First-principles data

SrScPt2Zn (F222) / DFT-HSE06 / theoretical E_gap 0.00 eV
BeCdSe2 (Cm) / r²SCAN+D3(BJ)-ATM / theoretical E_gap 2.03 eV